Formula, System, Method, Remark, Result
"SiH4 adsorbed on bare Si(100), with buckled dimers (p(2×2))", "coverage 0.85 per nm², intact", RPA+rSE@PBEsol//r2SCAN+rVV10, "not checked against measurements; at best metastable, as a reacted form is lower in r2SCAN+rVV10", Ead (negative values indicate attraction to the surface) -0.33 eV
TiBr4 adsorbed on the α-quartz SiO2 (0001) surface (9.7 geminal silanols nm⁻²), "adsorbed without dissociation, 0.70/nm²", HSE06-D3//r2SCAN+rVV10, the same calculation in r2SCAN+rVV10 missed its lab check, Ead (negative values indicate attraction to the surface) -0.73 eV
RhCp(CO)2 adsorbed on Rh(111) precovered with 10.2 O per nm², supercell area of 1.57 nm², RPBE//rev-vdW-DF2, the same calculation in rev-vdW-DF2 missed its lab check on clean surfaces, "adsorption energy, with more negative values meaning stronger binding 0.14 eV"
SiF4 adsorbate on the clean (0001) surface of cobalt, "adsorbed without dissociation, 1.19/nm²", r2SCAN+rVV10, this method missed its lab check, Ead (negative values indicate attraction to the surface) -0.31 eV
"HfCp(NMe2)3 adsorbed on bare Si0.5Ge0.5(100), with buckled dimers (p(2×2))", "adsorbed without dissociation, 0.82/nm²", RPBE-D3//r2SCAN+rVV10, "the same calculation in r2SCAN+rVV10 missed its lab check; partly dissociated, with a bond stretched by over 18%; one random arrangement of the alloy; at best metastable, as a reacted form is lower in r2SCAN+rVV10", Ead (negative values indicate attraction to the surface) -1.63 eV
N2 adsorbed on amorphous InGaZnO4 with 6.9 OH per nm², "coverage 0.86 per nm², intact", r2SCAN+rVV10, "not checked against measurements; one small patch, and a learned potential made the glass; the surface is metastable, as it has a lower form", Ead (negative values indicate attraction to the surface) -0.23 eV
"Si(OEt)4 adsorbed on 4H-SiC(0001), with one H on each top Si atom", "adsorbed without dissociation, 0.64/nm²", r2SCAN+rVV10, not checked against measurements, Ead (negative values indicate attraction to the surface) -0.55 eV
"SiMe3(NMe2) adsorbed on fluorinated monoclinic ZrO2(-111), with 18.0 F per nm²", "coverage 0.75 per nm², intact", rev-vdW-DF2//r2SCAN+rVV10, "not checked against measurements; the surface is metastable, as it has a lower form; a bond of the surface opens", Ead (negative values indicate attraction to the surface) -0.59 eV